amorphous InGaZnO4, O atom (bonded to 2 In and 1 Ga; to 3 In and 1 Ga without the defect; 2.23 Å from the defect) at an O vacancy (charge +2; the missing O was bonded to 2 In and 1 Zn; nearest metals Zn at 2.0 Å, In at 2.1 Å, In at 2.3 Å, Zn at 2.7 Å and Zn at 3.1 Å) / r2SCAN meta-GGA (remark: such values missed their lab check; a learned potential made the glass) / ¹⁷O C_Q 4.03 MHz / quadrupolar asymmetry 0.20
amorphous In-Ga-Zn-O (In:Ga:Zn = 2:1:1), O atom (bonded to 3 In and 1 Zn; 3.08 Å from the defect) at an O vacancy holding one H (charge +1; as H on metal; the missing O was bonded to 3 In and 1 Zn; nearest metals In at 1.9 Å, In at 2.5 Å, Zn at 2.6 Å, In at 2.7 Å and In at 3.3 Å) / LAK on r2SCAN geometries (remark: such values missed their lab check; a learned potential made the glass; includes a lasting rearrangement of the glass) / ¹⁷O C_Q 2.65 MHz
amorphous In-Ga-Zn-O (In:Ga:Zn = 4:2:3), O atom (neighbours Ga at 1.93 Å (which has 3 O), In at 2.07 Å (4 O), In at 2.09 Å (5 O), Zn at 2.21 Å (5 O); 2.95 Å from the defect) at an O vacancy holding one H (charge +1; as H on metal; the missing O was bonded to 1 In, 1 Ga and 1 Zn; nearest metals Ga at 1.9 Å, Zn at 2.3 Å, In at 2.6 Å, Zn at 3.0 Å and In at 3.5 Å) / HSE06 on r2SCAN geometries (remark: such values missed their lab check; a learned potential made the glass) / ¹⁷O C_Q 3.62 MHz / quadrupolar asymmetry 0.45
amorphous In-Ga-Zn-O (In:Ga:Zn = 3:1:1), O atom (bonded to 3 In; to 4 In without the defect; 3.21 Å from the defect) at an O vacancy holding two H (charge +2; as one H on metal and a hydroxyl; the missing O was bonded to 3 In and 1 Ga; nearest metals Ga at 1.7 Å, In at 2.3 Å, In at 2.6 Å, In at 2.9 Å and In at 3.3 Å) / r2SCAN meta-GGA (remark: such values missed their lab check; a learned potential made the glass) / ¹⁷O C_Q -5.58 MHz / quadrupolar asymmetry 0.84
amorphous indium zinc oxide with an atomic In:Zn ratio of 1:1, O atom (bonded to 2 In and 1 Zn; to 2 In and 2 Zn without the defect; 3.33 Å from the defect) at an O vacancy (charge +2; the missing O was bonded to 1 In and 3 Zn; nearest metals Zn at 2.3 Å, Zn at 2.3 Å, Zn at 2.5 Å, In at 2.5 Å and Zn at 3.0 Å) / HSE06 on r2SCAN geometries (remark: such values missed their lab check; a learned potential made the glass) / ¹⁷O C_Q 3.45 MHz
amorphous Ga-Zn oxide (Ga:Zn = 1:5), O atom (bonded to 1 Ga and 2 Zn; 3.91 Å from the defect) at an O vacancy (charge 0; the missing O was bonded to 1 Ga and 2 Zn; nearest metals Ga at 1.6 Å, Zn at 1.6 Å, Zn at 1.7 Å, Zn at 3.2 Å and Ga at 3.3 Å) / HSE06 on r2SCAN geometries (remark: such values missed their lab check; a learned potential made the glass) / ¹⁷O C_Q 4.08 MHz
amorphous In-Ga-Zn-O (In:Ga:Zn = 2:1:3), O atom (bonded to 3 In and 1 Zn at 2.00 to 2.46 Å), defect-free, quenched sample 1 / r2SCAN meta-GGA (remark: such values missed their lab check; a learned potential made the glass) / ¹⁷O C_Q 4.21 MHz / quadrupolar asymmetry 0.17
amorphous In-Ga-Zn-O (In:Ga:Zn = 5:1:6), O atom (bonded to 1 In and 3 Zn; 3.00 Å from the defect) at an O vacancy holding one H (charge -1; as H on metal; the missing O was bonded to 1 In, 1 Ga and 1 Zn; nearest metals Ga at 1.8 Å, Zn at 2.1 Å, In at 2.7 Å, In at 3.0 Å and Zn at 3.0 Å) / r2SCAN meta-GGA (remark: such values missed their lab check; a learned potential made the glass; it may ionize in a larger cell; metals trap two of the electrons, and in HSE06 such forms are almost never as stable as charge +1; includes a lasting rearrangement of the glass) / ¹⁷O C_Q 1.53 MHz / quadrupolar asymmetry 0.40
amorphous In-Ga-Zn-O (In:Ga:Zn = 1:3:6), O atom (bonded to 2 In, 1 Ga and 1 Zn; 2.85 Å from the defect) at interstitial H (charge +1; as a hydroxyl; nearest metals Ga at 2.3 Å, Zn at 2.5 Å, In at 2.6 Å, In at 2.9 Å and Ga at 2.9 Å) / r2SCAN meta-GGA (remark: such values missed their lab check; a learned potential made the glass) / ¹⁷O C_Q 3.33 MHz / quadrupolar asymmetry 0.29
amorphous In-Ga-Zn oxide (In:Ga:Zn = 5:1:3), O atom (bonded to 2 In and 1 Ga; 3.41 Å from the defect) at interstitial H (charge +1; as a hydroxyl; nearest metals Zn at 2.2 Å, Ga at 2.4 Å, In at 2.5 Å, In at 2.8 Å and In at 2.9 Å) / LAK on r2SCAN geometries (remark: such values missed their lab check; a learned potential made the glass) / ¹⁷O C_Q 4.31 MHz
amorphous gallium zinc oxide with an atomic Ga:Zn ratio of 1:2, O atom (bonded to 1 Ga and 2 Zn; to 2 Ga and 2 Zn without the defect; 3.70 Å from the defect) at interstitial H (charge -1; as a hydroxyl; nearest metals Ga at 2.3 Å, Zn at 2.3 Å, Zn at 2.4 Å, Zn at 2.6 Å and Zn at 2.7 Å) / HSE06 on r2SCAN geometries (remark: such values missed their lab check; a learned potential made the glass; metals trap two of the electrons, and in HSE06 such forms are almost never as stable as charge +1; includes a lasting rearrangement of the glass) / ¹⁷O C_Q 3.32 MHz
amorphous gallium zinc oxide with an atomic Ga:Zn ratio of 5:1, O atom (bonded to 3 Ga at 1.85 to 1.88 Å), defect-free, quenched sample 2 / r2SCAN with semicore states (remark: such values missed their lab check; a learned potential made the glass) / ¹⁷O C_Q 5.97 MHz
amorphous In-Ga-Zn-O (In:Ga:Zn = 2:2:1), O atom (bonded to 1 In, 1 Ga and 1 Zn at 1.82 to 2.13 Å), defect-free, quenched sample 2 / LAK on r2SCAN geometries (remark: such values missed their lab check; a learned potential made the glass) / ¹⁷O C_Q 5.01 MHz
amorphous In-Ga-Zn oxide (In:Ga:Zn = 1:3:2), O atom (of a hydroxyl; neighbours Ga at 1.90 Å (which has 4 O), Ga at 1.96 Å (4 O); H at 0.995 Å; 0.99 Å from the defect) at an O vacancy holding two H (charge +2; as one H on metal and a hydroxyl; the missing O was bonded to 2 In and 1 Ga; nearest metals Ga at 1.9 Å, In at 2.1 Å, In at 2.2 Å, Ga at 3.2 Å and Ga at 3.2 Å) / LAK on r2SCAN geometries (remark: such values missed their lab check; a learned potential made the glass) / ¹⁷O C_Q 6.16 MHz / quadrupolar asymmetry 0.47
amorphous In-Ga-Zn-O (In:Ga:Zn = 3:1:2), O atom (bonded to 2 In and 1 Ga; 3.43 Å from the defect) at an O vacancy (charge +2; the missing O was bonded to 1 In, 2 Ga and 1 Zn; nearest metals Zn at 2.0 Å, In at 2.1 Å, Ga at 2.2 Å, Ga at 2.3 Å and In at 3.7 Å) / HSE06 on r2SCAN geometries (remark: such values missed their lab check; a learned potential made the glass; includes a lasting rearrangement of the glass) / ¹⁷O C_Q 5.42 MHz
amorphous indium zinc oxide with an atomic In:Zn ratio of 1:5, O atom (bonded to 2 In and 1 Zn at 1.99 to 2.10 Å), defect-free, quenched sample 2 / r2SCAN with semicore states (remark: such values missed their lab check; a learned potential made the glass) / ¹⁷O C_Q -4.50 MHz